Calculated properties

According to PBEsol, ordered MgSn0.5Ge0.5O3 in R3, No. 146 (remark: doubtful: it includes the strain energy of another functional's geometry) has a formation energy referenced to the R-3 phases of MgSnO3 and MgGeO3 of 11.22 meV atom⁻¹.